r²SCAN with HSE06 band edges gives LaNi3 on 6H-SiC(0001) (remark: this method failed its lab check) an Ec − EF at the interface of 1.09 eV and an EF − Ev at the interface of 1.82 eV.
r²SCAN predicts that a TaC contact on SiGe(110) has an interfacial energy γ of 1.09 J m⁻².
r²SCAN+rVV10 with HSE06 band edges predicts that the hexagonal ZrNi3(10-10)/orthorhombic Bi2TeO6(110) contact (remark: this method failed a lab check: a barrier's change between two metals on one substrate) has an Ec − EF at the interface of 0.03 eV and an EF − Ev at the interface of 2.94 eV.
HSE06 predicts that the tetragonal InGaP2(112) [zincblende (110)]/cubic AlAs(110) heterojunction (remark: not checked against measurements) has a VBO (InGaP2 − AlAs) of 0.16 eV and a CBO (InGaP2 − AlAs) of -0.03 eV.